First-principles data

r2SCAN gives Ag₂Li₄La (I4/mmm) (lattice parameters set to LaPd₄Ag₂ values) a DOS within ~0.2 eV of E_F of 0.570 states/eV per atom.

mTASK predicts that Ir₂RuW (Ama2) (remark: doubtful) has a DOS within ~0.2 eV of E_F of 0.349 states/eV per atom.

HSE12s predicts that Pd₂Ge (I4/mmm) has a DOS within ~0.2 eV of E_F of 0.248 states/eV per atom and a mean carrier speed at the Fermi energy of 10.88 10⁵ m/s.

LDA predicts that AlGa₃As₃N (R3m) has a DOS within ~0.2 eV of E_F of 0.079 states/eV per atom.

HSE12s predicts that W3Ru (Pm-3n) has a DOS within ~0.2 eV of E_F of 0.684 states/eV per atom.

HSE06 predicts that NbGe₂ (niobium digermanide) (I4/mmm) has a DOS within ~0.2 eV of E_F of 0.252 states/eV per atom, a mean carrier speed at the Fermi energy of 8.435 10⁵ m/s, an arithmetic mean of the Voigt and Reuss shear moduli of 120.5 GPa, a Young's modulus E in the Hill approximation of 288.7 GPa, a c11 of 242.7 GPa and a c12 of 138.7 GPa.

LDA gives Cu2MnGeS2Te2 (Fmm2) a DOS within ~0.2 eV of E_F of 0.201 states/eV per atom, a spin polarisation in the vicinity of the Fermi level of 6.41 % and a largest on-site spin moment of 4.345 Bohr magnetons.

SOGGA predicts that Nb₂TiC₂ (Immm) has a DOS within ~0.2 eV of E_F of 0.470 states/eV per atom.

optB86b-vdW predicts that CoCN2 (P63/mmc) has a DOS within ~0.2 eV of E_F of 0.367 states/eV per atom.

HSE12 gives AgIr₂Sc₃ (Cmmm) a DOS within ~0.2 eV of E_F of 0.376 states/eV per atom.

HSE06 predicts that CrSeTe (P3m1) has a DOS within ~0.2 eV of E_F of 0.335 states/eV per atom, a spin polarisation in the vicinity of the Fermi level of 22.45 % and a largest on-site spin moment of 3.087 Bohr magnetons.

r2SCAN predicts that ZnCuNiZr (F4̄3m) has a DOS within ~0.2 eV of E_F of 0.741 states/eV per atom, a mean carrier speed at the Fermi energy of 3.644 10⁵ m/s, an intraband plasma frequency ω_p (isotropic average) of 4.404 eV and a ρ_0λ averaged over transport directions of 10.26 10⁻¹⁶ Ω m².

HISS gives Al₃Ir (P2/c) (remark: doubtful: differences from other cells or methods may come from unequal k-meshes, smearings or other settings) a DOS within ~0.2 eV of E_F of 0.221 states/eV per atom.

HISS gives TaW3Rh2 (Cmmm) a DOS within ~0.2 eV of E_F of 0.414 states/eV per atom.

r2SCAN gives ZnCu₄Er (F4̄3m) (remark: doubtful: the run may have ended in a false, metastable or unconverged electronic or spin state) a DOS within ~0.2 eV of E_F of 1.596 states/eV per atom, a spin polarisation in the vicinity of the Fermi level of -72.93 % and a largest on-site spin moment of 2.692 Bohr magnetons.

rSCAN gives GaPtGe (F4̄3m) (lattice parameters set to CoGaGe values) a DOS within ~0.2 eV of E_F of 0.284 states/eV per atom and a mean carrier speed at the Fermi energy of 10.45 10⁵ m/s.

vdW-DF-cx predicts that Ti₂ZrHfSi₂ (Cm) has a DOS within ~0.2 eV of E_F of 0.518 states/eV per atom.

r2SCAN predicts that Ni₅Zr (Cmmm) (+1.6% [010] uniaxial strain) has a DOS within ~0.2 eV of E_F of 1.003 states/eV per atom, a strain-induced change in total energy of 1.336 meV per atom and a σ (uniaxial, tension positive) of 1.985 GPa.

r2SCAN+rVV10 gives Cd4S2SeTe (I-4m2) (at 1.5 GPa) a DOS within ~0.2 eV of E_F of 0.115 states/eV per atom.

LDA gives Cd₂Al₂Ba (I4/mmm) a DOS within ~0.2 eV of E_F of 0.405 states/eV per atom.

AM05 gives Rh₃Ti (Pm3̄m) a DOS within ~0.2 eV of E_F of 0.961 states/eV per atom and a mean carrier speed at the Fermi energy of 3.930 10⁵ m/s.

r2SCAN predicts that BiTaTi₂ (P4/mmm) has a DOS within ~0.2 eV of E_F of 0.753 states/eV per atom, a mean carrier speed at the Fermi energy of 3.394 10⁵ m/s, an arithmetic mean of the Voigt and Reuss shear moduli of 68.14 GPa, a Young's modulus E in the Hill approximation of 174.3 GPa, a c11 of 211.7 GPa and a c12 of 102.6 GPa.

LDA gives CuAg₂Fe (P4/mmm) a DOS within ~0.2 eV of E_F of 0.669 states/eV per atom, a mean carrier speed at the Fermi energy of 4.403 10⁵ m/s, a spin polarisation in the vicinity of the Fermi level of -54.67 % and a largest on-site spin moment of 2.724 Bohr magnetons.

r2SCAN gives Co₄Fe₃Ge (P4/mmm) a DOS within ~0.2 eV of E_F of 0.263 states/eV per atom, a spin polarisation in the vicinity of the Fermi level of 17.91 % and a largest on-site spin moment of 3.160 Bohr magnetons.

rSCAN predicts that CuRh₂Ta (P4/mmm) has a DOS within ~0.2 eV of E_F of 0.160 states/eV per atom and a mean carrier speed at the Fermi energy of 5.730 10⁵ m/s.

optB88-vdW predicts that Pt2CuAl5 (Pm) has a DOS within ~0.2 eV of E_F of 0.282 states/eV per atom.

PBEsol+SOC predicts that TiZrGe (Pmm2) has a DOS within ~0.2 eV of E_F of 0.829 states/eV per atom.

PBEsol predicts that PtBaNa₂O₄ (I4̄m2) has a DOS within ~0.2 eV of E_F of 1.252 states/eV per atom, an arithmetic mean of the Voigt and Reuss shear moduli of 32.26 GPa, a Young's modulus E in the Hill approximation of 83.28 GPa, a c11 of 147.5 GPa, a c12 of 63.68 GPa and a c13 of 32.40 GPa.

PBEsol+SOC predicts that VRuIrPt (Pmmm) (on the lattice of VFeIrPt) has a DOS within ~0.2 eV of E_F of 0.587 states/eV per atom.

LDA predicts that Sc₂SbSe (P4/mmm) has a DOS within ~0.2 eV of E_F of 0.446 states/eV per atom and a mean carrier speed at the Fermi energy of 5.537 10⁵ m/s.

LDA+SOC gives SnGe (F4̄3m) a DOS within ~0.2 eV of E_F of 0.061 states/eV per atom.

AM05 gives InV₂ (I4/mmm) a DOS within ~0.2 eV of E_F of 0.721 states/eV per atom and a mean carrier speed at the Fermi energy of 3.407 10⁵ m/s.